DFT results

HfP2S6 (Fdd2), Cl-on-S substitution, site multiplicity 16, Wyckoff letter b, coordinates 0.01, 0.27, 0.33 by DD-RSH-CAM => (1-/1+) defect level above the top of the valence band 1.95 eV, (1-/1+) defect level below the bottom of the conduction band 2.06 eV
GeS2 (P42/nmc), Ga on Ge's site by r2SCAN+rVV10 with HSE06 band edges (remark: further charges may be stable) => acceptor ionization energy (1-/0) 0.80 eV, (1-/0) defect level below the bottom of the conduction band 1.46 eV
CdPtGeO5 (C2/c), Cd-on-Pt antisite by r2SCAN with HSE06 band edges (remark: further charges may be stable) => (2-/1-) defect level above the top of the valence band 0.74 eV, (2-/1-) defect level below the bottom of the conduction band 1.62 eV
Ag2InAlSe4 (I-4), Se vacancy defect by DFT-HSE06 => (0/2+) defect level above the top of the valence band 0.65 eV, (0/2+) defect level below the bottom of the conduction band 0.96 eV
Rb2TbYO4 (P-3m1), Zr on Tb's site by r2SCAN with HSE06 band edges (remark: further charges may be stable; 4f levels left out) => (0/1+) defect level above the top of the valence band 4.49 eV, donor ionization energy (0/1+) 0.82 eV
zincblende ZnS (F-43m), vacancy–Al complex (Vac_S–Al_Zn) by DFT-r2SCAN => (1+/3+) defect level above the top of the valence band 0.54 eV, (1-/1+) defect level above the top of the valence band 1.99 eV
MgS (R3m), P-on-S substitution, on the 3a site, fractional coordinates 0, 0, 0.31 by DFT-HSE06 => acceptor ionization energy (1-/0) 1.98 eV, (1-/0) defect level below the bottom of the conduction band 2.55 eV
Be2SnSiAs4 (I-4), Sb on Sn's site by r2SCAN with HSE06 band edges => (0/1+) defect level above the top of the valence band 1.05 eV, donor ionization energy (0/1+) 0.26 eV